{"formula": "In-Ga-O in the amorphous phase (In:Ga at. ratio 1:5)", "case": "Ga atom (bonded to 5 O; 3.72 Å from the defect) at interstitial H (charge -1; as a hydroxyl; nearest metals Ga at 2.2 Å, Ga at 2.4 Å, In at 2.7 Å, In at 3.0 Å and Ga at 3.2 Å)", "xc": "LAK on r²SCAN geometries", "remark": "such values missed their lab check; a learned potential made the glass; metals trap two of the electrons, and in HSE06 such forms are almost never as stable as charge +1; includes a lasting rearrangement of the glass", "quadrupole coupling C_Q of ⁷¹Ga [MHz]": 9.8}
{"formula": "amorphous Ga-Zn oxide (Ga:Zn = 2:1)", "case": "Ga atom (bonded to 4 O; 3.98 Å from the defect) at interstitial H (charge +1; as a hydroxyl; nearest metals Ga at 2.4 Å, Zn at 2.5 Å, Ga at 2.5 Å, Ga at 2.6 Å and Zn at 3.3 Å)", "xc": "LAK on r²SCAN geometries", "remark": "such values missed their lab check; a learned potential made the glass", "quadrupole coupling C_Q of ⁷¹Ga [MHz]": -15.0}
{"formula": "amorphous form of Ga2O3", "case": "Ga atom (bonded to 4 O; 3.28 Å from the defect) at an O vacancy with one H 2.5 Å away (charge -1; as H on metal; the missing O was bonded to 3 Ga; the metals nearest to the vacant site are Ga at 1.1 Å, Ga at 1.6 Å, Ga at 2.5 Å, Ga at 3.1 Å and Ga at 3.4 Å)", "xc": "LAK on r²SCAN geometries", "remark": "such values missed their lab check; a learned potential made the glass; metals trap two of the electrons", "quadrupole coupling C_Q of ⁷¹Ga [MHz]": 23.1}
{"formula": "Ga-Zn-O in the amorphous phase (Ga:Zn at. ratio 5:1)", "case": "Ga atom (bonded to 4 O; 2.82 Å from the defect) at an O vacancy (charge 0; the missing O was bonded to 3 Ga and 1 Zn; nearest metals Ga at 1.4 Å, Ga at 1.8 Å, Zn at 2.6 Å, Ga at 2.8 Å and Ga at 3.5 Å)", "xc": "DFT-r2SCAN", "remark": "such values missed their lab check; a learned potential made the glass; includes a lasting rearrangement of the glass", "quadrupole coupling C_Q of ⁷¹Ga [MHz]": 23.5, "field-gradient asymmetry η": 0.42}
{"formula": "amorphous InGaZnO_x (In/Ga/Zn molar ratio 1/4/1)", "case": "Ga atom (bonded to 5 O at 1.85 to 2.06 Å), quenched sample no. 8, free of defects", "xc": "DFT-r2SCAN", "remark": "such values missed their lab check; a learned potential made the glass", "quadrupole coupling C_Q of ⁷¹Ga [MHz]": -20.3, "field-gradient asymmetry η": 0.54}
{"formula": "amorphous In-Ga-Zn oxide (In:Ga:Zn = 1:2:1)", "case": "Ga atom (bonded to 4 O; 3.98 Å from the defect) at interstitial H (charge -1; as H on metal; nearest metals Ga at 1.7 Å, In at 2.1 Å, Zn at 3.5 Å, Ga at 3.6 Å and Ga at 3.8 Å)", "xc": "LAK on r²SCAN geometries", "remark": "such values missed their lab check; a learned potential made the glass; usually not the lowest form at this charge; includes a lasting rearrangement of the glass", "quadrupole coupling C_Q of ⁷¹Ga [MHz]": -18.0}
{"formula": "In-Ga-O in the amorphous phase (In:Ga at. ratio 1:2)", "case": "Ga atom (bonded to 5 O; 3.07 Å from the defect) at interstitial H (charge -1; as H on metal; nearest metals Ga at 1.6 Å, Ga at 2.2 Å, Ga at 2.6 Å, In at 2.8 Å and Ga at 3.1 Å)", "xc": "HSE06 on r²SCAN geometries", "remark": "such values missed their lab check; a learned potential made the glass; usually not the lowest form at this charge", "quadrupole coupling C_Q of ⁷¹Ga [MHz]": -15.4}